Computed values

According to r2SCAN+U+rVV10, EuMnI4 (europium manganese iodide) in P2/m has a magnetic moment of 0.0 μB/atom.